* Sn₃GeS₄, two-dimensional crystal: DFT (PBEsol) (remark: doubtful) conduction band minimum below the vacuum level 3.3 eV
* BiSbSe₂Te (R3m), two-dimensional crystal, 3 monolayers: HSE06@PBE conduction band minimum below the vacuum level 4.5 eV
* cadmium mercury zinc chloride CdHgZn₂Cl₈, two-dimensional crystal: HSE03 conduction band minimum below the vacuum level 4.6 eV
* Janus SnSSe (P3m1), two-dimensional crystal, 2 monolayers: PBEsol+D3 (remark: doubtful) conduction band minimum below the vacuum level 5.1 eV